DFT results

LaFeN₂ in No. 122 was studied in r²SCAN+rVV10, averaged at 300 K, where its average effective mass of holes equals 1.38 mₑ. Within r²SCAN, averaged at 300 K, foordite tin niobate is found to have an average effective mass of holes of 1.06 mₑ. Within r²SCAN+D4, averaged at 300 K, RhI2Br in C2/m is found to have an average effective mass of holes of 2.82 mₑ. Within r²SCAN, averaged at 300 K, KTe2O6 in C2/m is found to have an average effective mass of holes of 5.49 mₑ. Tl₂HgGeS₄ in No. 121 was studied in r²SCAN+rVV10, averaged at 300 K, where its average effective mass of holes equals 0.79 mₑ. CsSbO2 in C2/c was studied in a calculation of effective masses (r²SCAN on HSE06's structure, without spin-orbit coupling), where its average effective mass of holes equals 3.13 mₑ, its DOS effective mass of electrons m_de equals 1.53 mₑ, its m*_e along the lightest axis equals 0.777 mₑ, its electron effective mass in the heaviest direction equals 1.342 mₑ, its energy separation to the next conduction band at the CBM equals 0.99 eV and its m*_DOS,h equals 7.875 mₑ. HgZnI4 in P21/m was studied in r²SCAN, averaged at 300 K, where its average effective mass of holes equals 1.05 mₑ. Within r²SCAN, averaged at 300 K, MgGa(CN2)N in P3m1 is found to have an average effective mass of holes of 2.65 mₑ. Within r²SCAN+rVV10, averaged at 300 K, Na₂SrSbH in No. 127 is found to have an average effective mass of holes of 0.37 mₑ. Within r²SCAN, averaged at 300 K, MgTe in Fm-3m is found to have an average effective mass of holes of 0.59 mₑ. GeCl₂ (germanium(II) chloride) in No. 62 was studied in r²SCAN, averaged at 300 K, where its average effective mass of holes equals 2.29 mₑ. Sr₃(BO₃)₂ (strontium orthoborate) in No. 167 was studied in r²SCAN, averaged at 300 K, where its average effective mass of holes equals 2.76 mₑ. ZnGa₂SnP₄ in No. 6 was studied in a calculation of effective masses (r²SCAN on HSE06's structure, without spin-orbit coupling), where its average effective mass of holes equals 0.37 mₑ, its DOS effective mass of electrons m_de equals 0.25 mₑ, its m*_e along the lightest axis equals 0.15 mₑ, its electron effective mass in the heaviest direction equals 0.29 mₑ, its energy separation to the next conduction band at the CBM equals 0.87 eV and its m*_DOS,h equals 1.04 mₑ. KZn4P3 in R-3m was studied in r²SCAN, averaged at 300 K, where its average effective mass of holes equals 0.511 mₑ. Cd7In2Te10 in C2 was studied in r²SCAN+rVV10, averaged at 300 K, where its average effective mass of holes equals 0.63 mₑ. CuTlSi₂P₄ in No. 82 was studied in a calculation of effective masses (r²SCAN on HSE06's structure, without spin-orbit coupling), where its average effective mass of holes equals 0.59 mₑ, its DOS effective mass of electrons m_de equals 0.41 mₑ, its m*_e along the lightest axis equals 0.29 mₑ, its electron effective mass in the heaviest direction equals 0.92 mₑ, its energy separation to the next conduction band at the CBM equals 0.80 eV and its m*_DOS,h equals 0.73 mₑ.